When the Ge<sub>Al</sub> defect (site 1 of 3) in LuAl<sub>3</sub>O<sub>6</sub> in R3 (1 in 12) is calculated with PBE+D3(BJ), the net spin moment of the cell is 1 μB and the largest spin moment on one atom is 0.571 μB.